First-principles data

We ran r2SCAN+rVV10 on the reaction B(C2H5)3(g) + H* → B(C2H5)2* + C2H6(g) (exchange with a surface group; the molecule's C atom bonds to the surface group's H atom, and the rest of the molecule stays on the surface) at a surface In atom on InN (0001) face covered with adsorbed hydrogen (H adatoms at 0.75 per surface atom, 1.30 nm² cell) and found that its qB(reacting In, TS) is 1.24 e, its qB(reacting H, TS) is -0.34 e, its qB(reacting B, TS) is 1.62 e and its qB(reacting C, TS) is -0.21 e.